Formula; Case; Functional; Average bond distance between Ga and the amine N of the ligand [Å]; Mean Ga–O(H2O) bond length [Å]; Count of donated hydrogen bonds to outer-sphere water; Number of solute–outer water hydrogen bonds with the solute as acceptor
aqueous [Ga(C4H13N3)(H2O)3]³⁺; "octahedral, singlet, ligand bound by 3 amine N; ligand, in any protonation state: diethylenetriamine"; B3LYP-D4/C-PCM with 12 explicit outer waters; 2.078; 2.029; 10; 2